formula, space group, functional, conduction-band effective mass [m0]
triclinic C16H8N2, P-1, r2SCAN+rVV10, 2.15